Simulation summary

[SevenNet-0 (machine-learned potential)] MgAg3 (Pmmm, orthorhombic): lowest optical phonon at the zone centre (negative if imaginary) = 72.06 cm⁻¹
[hybrid DFT (HSE06)] Ga3AlPAs3 (Amm2), +0.75% biaxial strain in the (001) plane: lowest optical phonon at the zone centre (negative if imaginary) = 66.80 cm⁻¹
[MACE-MPA-0+D3(BJ) (machine-learned potential)] cinnabar-type mercuric selenide: lowest optical phonon at the zone centre (negative if imaginary) = 27.12 cm⁻¹
[DFT (PBEsol)] Sr5MgS6 (C2/m, monoclinic), using the Ca5MgS6 cell parameters: lowest optical phonon at the zone centre (negative if imaginary) = 112.5 cm⁻¹, mean electronic relative permittivity = 5.485, long-wavelength refractive index (mean over directions) = 2.342
[PBEsol+D3(BJ)] ordered Ga0.25Al0.75As0.25Sb0.75 (P3m1, trigonal): lowest optical phonon at the zone centre (negative if imaginary) = 36.85 cm⁻¹
[hybrid DFT (HSE06)] MgGa2Ge (P4/mmm): lowest optical phonon at the zone centre (negative if imaginary) = -29.80 cm⁻¹
[HSE06+D3(BJ)] ordered AsSbSe0.5S0.5Te2 (P2/m, monoclinic): lowest optical phonon at the zone centre (negative if imaginary) = 51.53 cm⁻¹
[DFT (r2SCAN)] Zr2Zn3Ga (Pmm2, orthorhombic): lowest optical phonon at the zone centre (negative if imaginary) = 100.6 cm⁻¹
[PET-OMat-S+D3(BJ) (machine-learned potential)] β-GaSe (P63/mmc), -1% biaxial strain in the (10-10) plane: lowest optical phonon at the zone centre (negative if imaginary) = 20.13 cm⁻¹
[hybrid DFT (HSE06)] Ti2MnVPt4 (Cmmm, orthorhombic): lowest optical phonon at the zone centre (negative if imaginary) = 86.54 cm⁻¹
[DFT (PBEsol)] BaAuSn (P6_3/mmc, hexagonal): lowest optical phonon at the zone centre (negative if imaginary) = 38.32 cm⁻¹
[DFT (r2SCAN)] t-hafnium dioxide, +2.4% biaxial strain in (100), no Poisson relaxation: lowest optical phonon at the zone centre (negative if imaginary) = -85.39 cm⁻¹, mean electronic relative permittivity = 4.680, long-wavelength refractive index (mean over directions) = 2.163; vs measured: unstrained HfO2 (phase not stated): electronic permittivity = 4 (from refractive index squared), refractive index = 1.95 (infrared)
[DFT (PBEsol)] ordered PbSe0.5Te0.5 (P4/nmm, tetragonal), +0.8% (001) biaxial strain: lowest optical phonon at the zone centre (negative if imaginary) = -33.55 cm⁻¹
[DFT (PBEsol)] ordered GaInTe0.5S1.5Se (P1, triclinic): lowest optical phonon at the zone centre (negative if imaginary) = 40.72 cm⁻¹
[hybrid DFT (HSE06)] TaAu (P4/nmm), +2.4% uniaxial strain along [100]: lowest optical phonon at the zone centre (negative if imaginary) = 39.48 cm⁻¹
[PET-OMat-S (machine-learned potential)] BaRu2SiP (I4mm): lowest optical phonon at the zone centre (negative if imaginary) = 85.23 cm⁻¹
[DFT (PBEsol)] Sc3Zn2Ga (P-3m1, trigonal), +0.8% (0001) biaxial strain: lowest optical phonon at the zone centre (negative if imaginary) = 100.4 cm⁻¹
[DFT (LDA)] wurtzite cadmium(II) selenide, -1% (10-10) biaxial strain: lowest optical phonon at the zone centre (negative if imaginary) = 31.13 cm⁻¹
[PET-OMat-S (machine-learned potential)] Nb4CN (C2/m): lowest optical phonon at the zone centre (negative if imaginary) = 136.5 cm⁻¹
[DFT (PBEsol)] ordered In0.25Ga0.75P0.5As0.5 (R3m, rhombohedral), applied [0001]–[1-100] shear of +2.25%: lowest optical phonon at the zone centre (negative if imaginary) = 39.90 cm⁻¹
[DFT (PBEsol)] Hf5Si (R32, rhombohedral), using the Ti5Si cell parameters: lowest optical phonon at the zone centre (negative if imaginary) = 79.49 cm⁻¹
[PET-OMAD-S (machine-learned potential)] RbNa2Sc3S6 (Cm), on the lattice of RbNa2Sc3Se6 (remark: doubtful: a control may not isolate what it is meant to, or may not be quite as described): lowest optical phonon at the zone centre (negative if imaginary) = 57.10 cm⁻¹
[DFT (LDA)] AsSeCl (P3m1, trigonal), 2 GPa: lowest optical phonon at the zone centre (negative if imaginary) = 128.3 cm⁻¹
[rVV10] ZrTi2SnS8 (P2/m), +0.75% biaxial strain in the (001) plane: lowest optical phonon at the zone centre (negative if imaginary) = -108.1 cm⁻¹
[DFT (r2SCAN)] ordered Mg0.4Zn0.6Te (I-4m2, tetragonal): lowest optical phonon at the zone centre (negative if imaginary) = 35.03 cm⁻¹, mean electronic relative permittivity = 6.545, long-wavelength refractive index (mean over directions) = 2.558, birefringence (extraordinary less ordinary index) = -0.037
[PET-OMAD-S (machine-learned potential)] TaW4 (R-3m), -1% biaxial strain in the (11-20) plane: lowest optical phonon at the zone centre (negative if imaginary) = 152.3 cm⁻¹
[DFT (PBEsol)] ordered Sc2P0.5As0.5Bi (P2/m, monoclinic), applied [010]–[001] shear of +3.6%: lowest optical phonon at the zone centre (negative if imaginary) = 64.20 cm⁻¹
[DFT (PBEsol)] SrMgSi (P42/mmc): lowest optical phonon at the zone centre (negative if imaginary) = -45.10 cm⁻¹
[DFT (r2SCAN)] Al3B2As5 (R3m, rhombohedral): lowest optical phonon at the zone centre (negative if imaginary) = 56.43 cm⁻¹, mean lattice thermal conductivity at 300 K = 37.73 W/(m K), lattice thermal conductivity across the c axis at 300 K = 43.77 W/(m K), mean lattice thermal conductivity at 300 K with a single isotope of each element = 38.02 W/(m K)
[hybrid DFT (HSE06)] TaMo2N (C2/m, monoclinic): lowest optical phonon at the zone centre (negative if imaginary) = 126.5 cm⁻¹
[DFT (PBEsol)] ordered Cd0.75Zn0.25O (P-43m, cubic): lowest optical phonon at the zone centre (negative if imaginary) = 72.80 cm⁻¹
[MACE-MPA-0+D3(BJ) (machine-learned potential)] LiInS2 (lithium indium sulfide) (R-3m, rhombohedral): lowest optical phonon at the zone centre (negative if imaginary) = 155.7 cm⁻¹